| formula | space group | system | method | height of O above the film's highest atom [Å] | shortest distance from adsorbed O to Ta [Å] |
|---|---|---|---|---|---|
| tantalum(III) nitride | #187 | isolated 1.3 nm thick (0001) slab, 9-atomic-layer slab, Ta termination on both surfaces, ordered O overlayer adsorbed on the upper one at a coverage of 6.7 atoms/nm² | DFT (r2SCAN) | 1.16 | 2.00 |